DFT results

compound  symmetry  system  functional  computed band gap [eV]
Zn3SSeTe  No. 44  uniaxial [010] strain of +1.5%  vdW-DF  1.34